Simulation summary

crystal & system & functional & remark & average initial-state Zn 2p BE shift due to the defect for 2 atoms 3.6 Å from its center [eV] \\
\hline
amorphous SiO2 on amorphous InGaZnO4 & O vacancy with added NH (charge 0; 1.6 Å into the amorphous InGaZnO4 from the interface; nearest its centre are H at 0.5 Å, N at 0.5 Å and In at 2.3 Å) in a stack & PBEsol on HSE06 geometries & atoms' shifts narrowly missed their lab check; one small model of the interface & 0.03 \\